First-principles data

We ran r²SCAN+rVV10 on the etch reaction ZnO(s) + 2 CF3COOH(g) → Zn(CF3COO)2(g) + H2O(g) of bulk solid phase of ZnO (P63mc) and found that its overall reaction energy per removed atom is 0.96 eV.

We ran HSE06-D3(BJ)//r²SCAN+rVV10 on the reaction Al* + 3 F* + HCOOH(g) → Al vacancy + AlF2(HCOO)(g) + HF(g) at a top Al atom (originally bonded to 3 O and 3 F) on fluorinated α-Al2O3(0001), with 15.3 F per nm² (1.37 nm² cell) (remark: r2SCAN+rVV10 missed its lab check on which materials etch) and found that its overall reaction energy per removed atom is 4.26 eV.

We ran RPBE//r²SCAN+rVV10 on the reaction Al* + 3 F* + Sn(acac)2(g) → Al vacancy + AlF2(acac)(g) + SnF(acac)(g) at a top Al atom (originally bonded to 5 F) on α-AlF<sub>3</sub>(01-12) at its fivefold-coordinated site (1.92 nm² cell) (remark: r2SCAN+rVV10 missed its lab check on which materials etch) and found that its overall reaction energy per removed atom is 1.78 eV.

We ran rev-vdW-DF2//r²SCAN+rVV10 on the etch reaction MnCl2(s) + PMe3(g) → MnCl2(PMe3)(g) of bulk solid phase of MnCl<sub>2</sub> (R-3m) (remark: only r2SCAN+rVV10 has a lab check's verdict) and found that its overall reaction energy per removed atom is 0.84 eV.

When the reaction Hf* + 4 F* + NH3(g) → HfF4(NH3)(g) at the added Hf atom (originally bonded to 6 F) on HfF<sub>4</sub>(100) with an extra HfF<sub>4</sub> formula unit (1.52 nm² cell) is calculated with HSE06-D3(BJ)//r²SCAN+rVV10 (remark: not checked against measurements), the overall reaction energy per removed atom is 0.63 eV.

We ran HSE06-D3(BJ)//r²SCAN+rVV10 on the reaction Ga* + 3 F* + HCl(g) → Ga vacancy + GaF2Cl(g) + HF(g) at a top Ga atom (originally bonded to 6 F) on hexacoordinate site on the (01-12) face of GaF<sub>3</sub> (2.01 nm² cell) (remark: r2SCAN+rVV10 missed its lab check on which materials etch) and found that its overall reaction energy per removed atom is 3.64 eV.

When the reaction La* + 3 F* + H2(g) → La vacancy + LaHF2(g) + HF(g) at a top La atom (originally bonded to 9 F) on LaF3(0001) (1.33 nm² cell) is calculated with ωB97M-V//r²SCAN+rVV10 (remark: r2SCAN+rVV10 missed its lab check on which materials etch), the overall reaction energy per removed atom is 8.90 eV.

When the etch reaction Mo(s) + 3 HCOOH(g) → Mo(HCOO)3(g) + 1.5 H2(g) of Mo (bulk) (Im-3m) is calculated with rev-vdW-DF2//r²SCAN+rVV10 (remark: only r2SCAN+rVV10 has a lab check's verdict), the overall reaction energy per removed atom is 1.07 eV.

When the reaction Hf* + 4 F* + SiH4(g) → Hf vacancy + HfHF3(g) + SiH3F(g) at a top Hf atom (originally bonded to 5 F and 1 O) on a-HfO<sub>2</sub> with 6.7 F/nm² (1.19 nm² cell) is calculated with r²SCAN+rVV10 (remark: this method missed its lab check on which materials etch; one patch of a glass that a learned potential made; the surface is metastable, as it has a lower form), the overall reaction energy per removed atom is 5.32 eV.

We ran HSE06-D3(BJ)//r²SCAN+rVV10 on the etch reaction CaF2(s) + HBr(g) → CaFBr(g) + HF(g) of bulk solid phase of CaF<sub>2</sub> (Fm-3m) (remark: only r2SCAN+rVV10 has a lab check's verdict) and found that its overall reaction energy per removed atom is 4.11 eV.

When the reaction Hf* + 4 F* + 4 SiBr4(g) → Hf vacancy + HfBr4(g) + 4 SiFBr3(g) at a top Hf atom (originally bonded to already come out onto the surface, 6.3 Å from its site, and has 6 F) on fluorinated (-111) surface of monoclinic HfO<sub>2</sub> with 18.3 F atoms per nm² (in a rebuilt form of the surface, 1.31 nm² cell) is calculated with RPBE//r²SCAN+rVV10 (remark: r2SCAN+rVV10 missed its lab check on which materials etch; the surface has many rebuilt forms, and lower ones may exist; the surface is metastable, as it has a lower form), the overall reaction energy per removed atom is 0.15 eV.

When the reaction Zr* + 4 F* + 2 H2(g) → Zr vacancy + ZrH2F2(g) + 2 HF(g) at a top Zr atom (originally bonded to 6 F) on β-ZrF4(100) (1.54 nm² cell) is calculated with r²SCAN+rVV10 (remark: this method missed its lab check on which materials etch), the overall reaction energy per removed atom is 8.08 eV.

When the reaction Zr* + 4 F* + SiI4(g) → Zr vacancy + ZrF3I(g) + SiFI3(g) at a top Zr atom (originally bonded to 6 F) on β-ZrF4(100) (1.54 nm² cell) is calculated with RPBE//r²SCAN+rVV10 (remark: r2SCAN+rVV10 missed its lab check on which materials etch), the overall reaction energy per removed atom is 0.52 eV.

We ran ωB97M-V//r²SCAN+rVV10 on the reaction In* + 3 F* + 3 Hhfac(g) → In vacancy + In(hfac)3(g) + 3 HF(g) at a top In atom (originally bonded to 6 F) on InF<sub>3</sub>(01-12) (1.17 nm² cell) (remark: r2SCAN+rVV10 missed its lab check on which materials etch) and found that its overall reaction energy per removed atom is 2.83 eV.

When the etch reaction ZnF2(s) + 2 HCOOH(g) → Zn(HCOO)2(g) + 2 HF(g) of bulk solid phase of ZnF<sub>2</sub> (P42/mnm) is calculated with ωB97M-V//r²SCAN+rVV10 (remark: only r2SCAN+rVV10 has a lab check's verdict), the overall reaction energy per removed atom is 2.21 eV.

When the etch reaction ScF3(s) + HBr(g) → ScF2Br(g) + HF(g) of bulk solid phase of ScF<sub>3</sub> (Pm-3m) is calculated with rev-vdW-DF2//r²SCAN+rVV10 (remark: only r2SCAN+rVV10 has a lab check's verdict), the overall reaction energy per removed atom is 3.40 eV.